[DFT-PBEsol] Pt2SSe3 in P2/m, 2D form, 2-layer-thick film: work function = 4.73 eV
[DFT-r2SCAN] HfZrC2 in P4/mmm, (110) surface, 4.7 Å film: work function = 2.93 eV
[DFT-PBEsol] NiAl6(11-20) surface in R-3m, slab thickness = 5.6 Å: work function = 4.24 eV
[PW91] Co2GeSi(1 0 0) surface in P21, slab thickness = 18.1 Å: work function = 4.41 eV